TiTaN in P4/mmm
functional: PBEsol+DMFT
largest paramagnetic-state d-shell local moment at long times: 0.055 μ_B
maximum instantaneous local moment of a d shell: 1.454 μ_B
quasiparticle mass enhancement: 1.078

intermetallic W₂Ru in Cmmm
functional: PBEsol+DMFT
largest paramagnetic-state d-shell local moment at long times: 0.131 μ_B
maximum instantaneous local moment of a d shell: 1.535 μ_B
quasiparticle mass enhancement: 1.070